* Ag4CaSc (space group Cmmm, #65): r2SCAN meta-GGA average partial charge on calcium by Bader partitioning 1.34 e, average partial charge on scandium by Bader partitioning 1.55 e, average partial charge on silver by Bader partitioning -0.72 e
* Cl6CoCsLa (space group C2, #5): HSE06 hybrid DFT highest Co on-site moment magnitude within atom-centered spheres 2.70 Bohr magnetons
* BaBi2MgZn (space group P3m1, #156): r²SCAN+rVV10 Mg–Bi nearest-neighbor distance 2.87 Å, Zn–Bi nearest-neighbor distance 2.88 Å, Ba–Bi nearest-neighbor distance 3.51 Å
* GePt2Y2 (space group C2/c, #15): r2SCAN meta-GGA average partial charge on yttrium by Bader partitioning 1.73 e, average partial charge on platinum by Bader partitioning -1.46 e, average partial charge on germanium by Bader partitioning -0.53 e
* Ca2F6Hg (space group Immm, #71): r2SCAN meta-GGA theoretical Eg^dir 3.69 eV, theoretical band gap with SOC 3.50 eV
* Co2Sb2ScTa (space group Pmn21, #31): HSE06 hybrid DFT theoretical E_gap 1.2 eV
* InMnNiPt (space group F-43m, #216): r2SCAN meta-GGA net magnetization 1.2 μB per atom
* Au2Ba2Ge (space group C2/m, #12): r2SCAN meta-GGA cell volume per atom 31 Å³ per atom
* Cs2SeSiTe2 (space group C2/m, #12): r²SCAN+rVV10 Si–Se nearest-neighbor distance 2.36 Å, Si–Te nearest-neighbor distance 2.45 Å, Cs–Te nearest-neighbor distance 3.72 Å
* N4Sc2TiZr (space group P2/m, #10): r2SCAN meta-GGA imaginary part of the dielectric constant due to interband transitions at 3 eV 2.9, imaginary part of the dielectric constant due to interband transitions at 5 eV 6.6
* CdSb2Sn (space group I-42d, #122): r²SCAN+rVV10 C_abs/V of a small sphere in water (400–700 nm) 9.6 μm²/μm³, C_abs/V of a small sphere in water (700–1350 nm) 3.1 μm²/μm³
* BiBr8Na2Sn (space group P2/m, #10): r²SCAN+rVV10 shifted to the HSE06 gap principal refractive index at 589 nm (axis inclined 39° to c) 1.89, b-axis refractive index at 589 nm 2.25, RI at 589 nm (vibration direction 36° from a) 2.32